{"compound": "bare Si(111), with adatoms and rest atoms (2×2)", "system": "surface Si atom (bonded to 4 Si; 2.1 Å below the adsorbate-free surface's top heavy atom; one of 2 alike) beside reacted HF (split into F (on Si) and H (on Si)), coverage 0.65 per nm²", "method": "HSE06 ΔSCF on r2SCAN+rVV10 geometries", "remark": "the real surface's full reconstruction is left out; other products may be lower", "BE(Si 2p3/2) relative to E_vac of the surface prior to adsorption (single-line experimental calibration) [eV]": 103.93, "Si 2p3/2 binding energy shift relative to the substrate peak [eV]": -0.18}